We ran vdW-DF-cx on ilmenite NbLiO3 (uniaxial strain ε = +1.5% along [1-100]) (remark: doubtful) and found that its electron band mass is 2.19 m_e.
We ran HSE06 on hexagonal Al3Pd2Hf3 (space group P-62m) (uniaxial strain ε = -2% along [1-100]) and found that its cell volume per atom is 18.2 A^3/atom.
When tetragonal Sn2InPd3 (space group P4mm) is calculated with vdW-DF-C09 (remark: doubtful: it includes the strain energy of another functional's geometry), the E_f is -0.39 eV per atom.
We ran r2SCAN on tetragonal Cu3NiPt4 (space group P4/mmm) and found that its calculated bandgap energy is 0.00 eV.
When K2TaAlO6 (space group Fm-3m) (-4.5% uniaxial strain along [001]) is calculated with HSE06, the density of states within about 0.2 eV of the Fermi energy is 0.436 states/eV per atom, the strain-induced change in total energy is 22.83 meV atom⁻¹ and the uniaxial stress σ (positive in tension) is -14.86 GPa.
When ZrPo (space group P63/mmc) (+1.5% uniaxial strain along [1-100], other dimensions held) is calculated with PBEsol+SOC (remark: doubtful), the average electron speed at the Fermi level is 3.365 10⁵ m/s.
We ran PBEsol on antifluorite K2ReCl6 (space group Fm-3m) (remark: not the ground state) and found that its calculated bandgap energy is 0.75 eV.
We ran PET-MAD-S 1.6 (machine-learned potential) on Hf3NbC2Si2 (space group P-3m1) (P-3m1 order with 17% unlike pairs) and found that its cell volume per atom is 15.0 A^3/atom.